First-principles data

ordered GaP₀.₂Sb₀.₈ [#160] / rMS-RPBEl (remark: doubtful: it includes the strain energy of another functional's geometry) / E_f: -0.1 eV per atom
BaCa2Y [P4/mmm] / rMS-RPBEl (remark: doubtful: it includes the strain energy of another functional's geometry) / E_f: 0.1 eV per atom
YMo2B6 [P6/mmm] / PBEsol / E_f: -0.5 eV per atom
CoPt2Fe2 [I4mm] / HSE06 / E_f: -0.5 eV per atom
TiZrW2Si2 [I4mm] / r2SCAN / E_f: -0.5 eV per atom
Ag1 O1 Se1 Y1 [#129] / r2SCAN / E_f: -2.2 eV per atom
Cu2 V1 Zn3 [#123] / LDA / E_f: -0.1 eV per atom
TaTiMn4 [F-43m] / PET-OMat-S (machine-learned potential) / E_f: -0.3 eV per atom
Gd3 In1 Na2 S6 [#12] / r2SCAN / E_f: -1.9 eV per atom
Ag1 Ni1 Pd3 [#15] / HSE06 / E_f: -0.1 eV per atom
Ca1 Sb2 V1 [#160] / LAK (remark: doubtful: it includes the strain energy of another functional's geometry) / E_f: -0.4 eV per atom
KMg2Cd2Bi3 [R-3m] / r2SCAN / E_f: -0.3 eV per atom
In3 O8 Sc1 Zn2 [#166] / LDA / E_f: -2.1 eV per atom
Cu2 Pd5 Pt1 [#139] / r2SCAN / E_f: -0.1 eV per atom
In3 Sn1 [#221] / PBEsol / E_f: 0.0 eV per atom
In1 La1 S2 [#51] / HSE06 / E_f: -1.2 eV per atom
Ca1 Ga1 Pt2 Sr1 [#44] / optB88-vdW (remark: doubtful: it includes the strain energy of another functional's geometry) / E_f: -0.9 eV per atom
ScNi5Al4 [P4/mmm] / HSE06 / E_f: -0.7 eV per atom
Y4RuCu3 [P4/mmm] / r2SCAN / E_f: -0.3 eV per atom
CsAuPbTe2 [Cmme] / r2SCAN+D3(BJ) (remark: doubtful: it includes the strain energy of another functional's geometry) / E_f: -0.6 eV per atom
Al1 Cu2 Rh1 [#123] / r2SCAN+SOC / E_f: -0.5 eV per atom
ordered SrZr₀.₅Ti₀.₅N₂ [#99] / SevenNet-l3i5 (machine-learned potential) / E_f: -1.4 eV per atom
Al3 Ir2 Mg3 Rh1 [#189] / LDA / E_f: -0.6 eV per atom
HfZrGe2O8 [I-4m2] / r2SCAN / E_f: -2.8 eV per atom
MgAgAs-type ScAuSn / r2SCAN / E_f: -0.9 eV per atom
Ga1 Mg2 Ru1 [#194] / PBEsol / E_f: -0.2 eV per atom
Ga1 Ni1 Ta1 [#216] / PET-OMat-S (machine-learned potential) / E_f: -0.3 eV per atom
AlB2-type MgB₂ [#191] / PET-OMat-S (machine-learned potential) / E_f: -0.1 eV per atom; vs experimental value: formation enthalpy -13.3 kcal/mol (298 K)
Rh2 Sc3 [#164] / HSE06 (remark: doubtful: it includes the strain energy of another functional's geometry) / E_f: -0.9 eV per atom
Mo2AsP [Imm2] / SevenNet-0 (machine-learned potential) / E_f: -0.4 eV per atom
ordered In₀.₈Al₀.₂As₀.₈Sb₀.₂ [#160] / r2SCAN / E_f: -0.4 eV per atom
In1 Ru2 W1 [#123] / HSE06 / E_f: -0.1 eV per atom